First-principles data

Crystal & Symmetry & Theory & Remark & Result \\
\hline
Nb$_9$O$_{21}$(PO$_4$) & C2, #5 & the study of doping limits (r²SCAN, against HSE06's band edges) & - & p-type dopability limit above the valence band edge 1.64 eV \\
(110)-oriented LaAlN$_2$ surface & P4/nmm, #129 & r²SCAN+rVV10 & may be polar & surface energy σ 2.56 J m-2 \\